{"compound": "CSi9", "space_group": "I-4m2", "system": "point defect P_Si (site 1 of 5), 1 in 45", "method": "DFT-r2SCAN", "mean density of states in a window of roughly ±0.4 eV centred on EF [states/eV per atom]": 0.091}
{"compound": "(0001)-oriented phenacite-type Ge3N4 surface", "system": "6.2 Å film", "method": "HSE06@PBE", "calculated electronic band gap [eV]": 2.30}
{"compound": "Al-Ru compound Al2Ru", "space_group": "Fm-3m", "system": "(1 1 0) facet, 8.2 Å film", "method": "DFT (LDA)", "average nearest-neighbor distance [Å]": 2.457, "film thickness measured between the outermost atomic centers [Å]": 6.336, "separation of the closest pair of atoms [Å]": 2.435}
{"compound": "Sc2Ga2YN5 (scandium gallium yttrium nitride)", "space_group": "I-4m2", "method": "DFT-HSE06", "calculated electronic band gap [eV]": 3.03}
{"compound": "(1 1 0)-oriented bcc Fe surface", "system": "17.7 Å film", "method": "DFT-r2SCAN", "mean density of states in a window of roughly ±0.2 eV centred on EF [states/eV per atom]": 0.858, "spin polarisation near the Fermi level [%]": -69.12, "largest atomic spin magnetic moment [μ_B]": 2.949}
{"compound": "Ca-Ag compound CaAg", "space_group": "Cmcm", "system": "(1 0 0) facet, 8.1 Å film", "method": "DFT-PBEsol", "mean density of states in a window of roughly ±0.2 eV centred on EF [states/eV per atom]": 0.593}
{"compound": "Ag-Cu-Sn compound Ag2CuSn", "space_group": "Pmn2_1", "system": "(1 0 0) facet, 9.2 Å film", "method": "DFT-PBEsol", "average nearest-neighbor distance [Å]": 2.770, "film thickness measured between the outermost atomic centers [Å]": 7.128, "separation of the closest pair of atoms [Å]": 2.675}
{"compound": "K-Mg-Bi compound KMgBi", "space_group": "P4/nmm", "system": "(1 0 0) facet, 7.3 Å film", "method": "HSE06@PBE", "VBM depth below vacuum [eV]": 3.87}
{"compound": "In2AlP3 (indium aluminum phosphide)", "space_group": "Imm2", "system": "(0 1 0) facet, 12.2 Å film", "method": "HSE06@PBE", "VBM depth below vacuum [eV]": 5.70}
{"compound": "(11-20)-oriented AlB3N4 surface", "space_group": "P3m1", "system": "6.8 Å film", "method": "LAK", "CBM depth below vacuum [eV]": 2.95}
{"compound": "Hf2SSeTe2", "space_group": "Cm", "system": "neutral point defect V_Se (site 1 of 2), 24-atom cell", "method": "r2SCAN+D3(BJ)-ATM", "mean density of states in a window of roughly ±0.4 eV centred on EF [states/eV per atom]": 0.292}
{"compound": "Hf5CN4", "space_group": "Immm", "system": "neutral Hf vacancy (site 2 of 3), 30-atom cell, from the pure elements", "method": "DFT-PBEsol", "ΔEf [eV]": 4.14}
{"compound": "(1 0 0)-oriented ordered Zr0.5Ti0.5Si surface", "space_group": "Pmn2_1", "system": "3.7 Å film", "method": "DFT-PBEsol", "WF [eV]": 4.08}
{"compound": "Zr2PbSi (zirconium lead silicide)", "space_group": "Pmn2_1", "method": "DFT (LDA)", "remark": "doubtful: it includes the strain energy of another functional's geometry", "formation energy [eV atom⁻¹]": -0.49}
{"compound": "1T-SnSe2", "space_group": "P-3m1", "system": "sheet, 2 layers", "method": "PBE+D3(BJ)", "average nearest-neighbor distance [Å]": 2.730, "separation of the outermost nuclei along the surface normal [Å]": 9.195, "average interlayer spacing [Å]": 6.000}
{"compound": "(0001)-oriented D024 TiPd3 surface", "system": "4.5 Å film", "method": "DFT-PBE", "average nearest-neighbor distance [Å]": 2.539, "film thickness measured between the outermost atomic centers [Å]": 2.337, "separation of the closest pair of atoms [Å]": 2.539}
{"compound": "TiO2(B)", "system": "(0 0 1) facet, 12.5 Å film", "method": "SevenNet-0 (machine-learned potential)", "surface energy σ [J/m^2]": 0.36, "observed": "TiO2 (rutile, P42/mnm): mean surface energy = 2.2 J/m² (anhydrous surface)"}
{"compound": "BaSr2Ti2SnO9", "space_group": "P3m1", "method": "DFT-HSE06", "calculated electronic band gap [eV]": 3.98}
{"compound": "In3Ga2P5", "space_group": "I-4m2", "system": "(100) surface, 8.2 Å film", "method": "DFT-PBE", "calculated smallest direct gap [eV]": 1.291}
{"compound": "Heusler MnNi2Sb", "space_group": "Fm-3m", "system": "point defect Pd_Ni, 1 in 16", "method": "DFT-PBEsol", "ΔE_sub [eV]": -0.05}
{"compound": "(1 1 1)-oriented gamma′-WCo3 surface", "system": "4.1 Å film", "method": "DFT-PBE", "average nearest-neighbor distance [Å]": 2.398, "film thickness measured between the outermost atomic centers [Å]": 2.046, "separation of the closest pair of atoms [Å]": 2.398}
{"compound": "CoNiSi4", "space_group": "P4/mmm", "method": "r2SCAN+rVV10", "mean density of states in a window of roughly ±0.4 eV centred on EF [states/eV per atom]": 0.180}
{"compound": "Sn3Si15Ge16Sb2", "space_group": "R3m", "system": "far pair", "method": "DFT-PBEsol", "remark": "doubtful: it includes the strain energy of another functional's geometry", "pair interaction energy E_int (negative values indicate attraction) [eV]": -0.166}
{"compound": "Ge5Si", "space_group": "P3m1", "system": "neutral point defect Si_Ge (site 2 of 5), 24-atom cell", "method": "GFN1-xTB (tight binding)", "calculated width of the largest electronic gap close to EF [eV]": 0.224, "calculated electronic gap between occupied and empty levels [eV]": 0.224}